* ScAl (space group Pm-3m), Hf migration by the vacancy mechanism, on Sc's site, paired with a vacancy of Sc: RPBE on r2SCAN geometries (remark: not checked against measurements) solute–vacancy binding energy (positive = attractive) 0.06 eV
* freestanding (011)-oriented HfO$_2$ thin film 8 cation layers thick, cut from the ferroelectric orthorhombic Pca2_1 phase, polarization along c, 1 OH⁻ adsorbed on the positive surface and 1 H⁺ on the negative surface per 37 Å² cell: LDA on r2SCAN+rVV10 geometries (remark: not checked against measurements; the bare film is only metastable) ΔE$_{rxn}$ per pair of charges added to the faces (clean-slab reference, H$_2$O consumed, exothermic if negative) -3.119 eV